Al-site Ru at the commensurate NiAl(110)/TaN(0001) heterointerface, with TaN in the WC structure type and Ta-terminated, interfacial solute density of one atom per 1.51 nm², 13:20 surface cells in coincidence at 16.1°, TaN side strained by 1.5% and -0.6% by DFT (PBEsol) (remark: the same calculation in r2SCAN missed its lab check; an idealized interface, with no sites tried inside the TaN; the conductor would break within itself first) -> Rice-Wang change in cleavage work per impurity atom (negative when embrittling), impurity left on the TaN side of the cleaved interface 2.08 eV
P-for-W substitution at the CSL interface of tetragonal WSi2(110) and WC-type TaN(0001) (Ta-terminated), interfacial solute density of one atom per 0.71 nm², 4:9 surface cells in coincidence at 0.2°, TaN side strained by 3.1% and 2.3% by RPBE (remark: the same calculation in r2SCAN missed its lab check; an idealized interface, with no sites tried inside the TaN; the conductor would break within itself first) -> Rice-Wang change in cleavage work per impurity atom (negative when embrittling), impurity left on the TaN side of the cleaved interface -3.22 eV
As solute atom at a CSL interface of Cu(111) and Ru(0001), one impurity atom per 0.72 nm², near-coincidence match of 13:12 surface cells, in-plane rotation 16.1°, misfit accommodated by straining the ruthenium -2.7% and -2.7% by r2SCAN meta-GGA (remark: this method missed its lab check; an idealized interface, with no sites tried inside the Ru; the conductor would break within itself first) -> ΔW_sep per solute atom (Rice-Wang), solute on the Cu fracture surface, negative for embrittlement -0.88 eV, areal change in interface separation energy caused by the solute, solute left on the Cu surface -0.20 J/m^2
Rh-site P at the coincidence interface of RhAl(110) on O-terminated α-quartz SiO2(0001), interfacial solute density of one atom per 1.25 nm², 10:6 surface cells in coincidence at 0°, SiO2 side strained by 0.9% and -1.1% by r2SCAN meta-GGA (remark: this method missed its lab check; an idealized interface, with no sites tried inside the SiO2; the partner has distorted; a lower, rearranged form isn't counted; the conductor would break within itself first; the fracture surfaces are metastable; the bare oxygen-rich face may have a lower form) -> Rice-Wang change in cleavage work per impurity atom (negative when embrittling), impurity left on the RhAl side of the cleaved interface 1.84 eV, ΔW_sep/A, solute on the RhAl fracture surface 0.23 J/m^2